Q: What does PET-OMat-S (machine-learned potential) give for ReFe (#51)?
A: The minimum optical phonon frequency ω_min at the Γ point (imaginary modes negative) is 71.97 cm⁻¹.